Computed values

* ordered Mg<sub>0.25</sub>Zn<sub>0.75</sub>O (Cm, No. 8), O monovacancy, crystallographic site 2a located at 0.31, 0, 0.3: HSE (remark: further charges may be stable) transition level above valence band (+2/0) 1.74 eV, transition level below conduction band (+2/0) 1.34 eV
* Mg6CdZnO8 (P4/mmm), Al on Mg's site, site 1b at 0 0 0.5: r2SCAN with HSE06 band edges transition level above valence band (+1/0) 2.94 eV, transition level below conduction band (+1/0) 0.02 eV
* AgBS<sub>2</sub> (R3c, No. 161), interstitial Ag: r2SCAN with HSE06 band edges (remark: further charges may be stable) transition level above valence band (+1/-1) 2.02 eV, transition level below conduction band (+1/-1) 1.02 eV
* NaErS<sub>2</sub> (R-3m, No. 166), S monovacancy: r2SCAN with HSE06 band edges (remark: further charges may be stable; 4f levels left out) transition level above valence band (+2/+1) 1.93 eV, transition level below conduction band (+2/+1) 1.33 eV, transition level above valence band (+1/0) 2.80 eV, transition level below conduction band (+1/0) 0.45 eV
* CuScS2 (P3m1), S vacancy, site 1c at 2/3 1/3 0.14: DD-RSH-CAM (remark: further charges may be stable) transition level above valence band (+2/0) 0.80 eV, transition level below conduction band (+2/0) 1.47 eV
* SrCa5O6 (C2/m), Cl on O's site, site 8j at 0.24 0.33 0.75: HSE transition level above valence band (+1/0) 5.16 eV, transition level below conduction band (+1/0) 0.03 eV
* pyrochlore yttrium pyrogermanate, O monovacancy, 48f site, fractional coordinates 0.42, 0.12, 0.12: DD-RSH-CAM (remark: further charges may be stable) transition level above valence band (+2/0) 4.59 eV, transition level below conduction band (+2/0) 1.97 eV, transition level above valence band (0/-2) 5.92 eV, transition level below conduction band (0/-2) 0.64 eV
* ordered Cd<sub>0.5</sub>Zn<sub>0.5</sub>S (P-4m2, No. 115), substitutional Li on the Zn site: HSE (remark: further charges may be stable) transition level above valence band (+1/-1) 0.19 eV, transition level below conduction band (+1/-1) 2.36 eV
* ordered Hf<sub>0.5</sub>Zr<sub>0.5</sub>O<sub>2</sub> (Pc, No. 7), Ga–Y complex (Ga<sub>Hf</sub>–Y<sub>Hf</sub>), compositionally ordered alloy: PBE0 (remark: the host may rearrange around Ga_Hf–Y_Hf(0)) transition level above valence band (0/-1) 1.40 eV
* ordered InAs<sub>0.25</sub>P<sub>0.75</sub> (Amm2, No. 38), substitutional C on the P site, Wyckoff position 4d (0, 0.25, 0.62): r2SCAN+rVV10 with HSE06 band edges transition level above valence band (0/-1) 0.02 eV, transition level below conduction band (0/-1) 1.08 eV
* CaMg<sub>2</sub>Bi<sub>2</sub> (P-3m1, No. 164), substitutional Li on the Mg site: HSE transition level above valence band (0/-1) 0.01 eV, transition level below conduction band (0/-1) 1.10 eV
* germanium(II) oxide (GeO) (Pca2<sub>1</sub>, No. 29), interstitial Ge: HSE transition level above valence band (+2/0) 0.74 eV, transition level below conduction band (+2/0) 1.97 eV, transition level above valence band (0/-1) 1.94 eV, transition level below conduction band (0/-1) 0.77 eV, transition level above valence band (-1/-2) 2.09 eV, transition level below conduction band (-1/-2) 0.63 eV
* titanium pyroarsenate (TiAs<sub>2</sub>O<sub>7</sub>) (C2/c, No. 15), As-on-Ti antisite defect: r2SCAN with HSE06 band edges (remark: further charges may be stable) transition level above valence band (+1/-1) 3.27 eV, transition level below conduction band (+1/-1) 1.31 eV
* CdGa4As4Se (R3m), As on Se's site: r2SCAN with HSE06 band edges transition level above valence band (0/-1) 0.04 eV, transition level below conduction band (0/-1) 1.07 eV
* Cu<sub>2</sub>ZnGeTe<sub>3</sub>S (Cm, No. 8), substitutional F on the Te site, crystallographic site 2a located at 0.61, 0, 0.2: r2SCAN+rVV10 with HSE06 band edges transition level above valence band (+1/-1) 0.22 eV, transition level below conduction band (+1/-1) 0.27 eV
* Tl<sub>3</sub>VSe<sub>4</sub> (I-43m, No. 217), substitutional Ce on the Tl site: r2SCAN+rVV10 with HSE06 band edges transition level above valence band (0/-1) 1.63 eV, transition level below conduction band (0/-1) 0.68 eV